First-principles data

Crystal & Space group & Method & Result \\
\hline
mercury tin arsenide (HgSnAs$_2$) & #122 & HSE06 & valence band complexity factor N$_v$*K* from HSE06 2.1; HSE06 hole effective mass along the lightest direction 0.29 m_0; maximum effective mass of holes over all directions with the HSE06 hybrid functional 0.30 m_0; HSE06 minimum direct VB1–VB2 splitting near the VBM 0.26 eV; assured hole complexity factor calculated with the HSE06 hybrid functional 2.1; assured valence-band density of states effective mass at the HSE06 level 0.47 m_0 \\
tantalum molybdenum oxide (Ta$_2$Mo$_2$O$_{11}$) & #166 & TASK & computed TASK lowest direct band gap minus fundamental band gap 0.00 eV \\
CaGe4O9 & C2 & r2SCAN, without spin-orbit coupling, over all directions & electron effective mass 0.37 m_0 \\
cadmium tin arsenide (CdSn$_2$As$_2$) & #166 & r2SCAN+rVV10 & volume 24.2 A^3/atom \\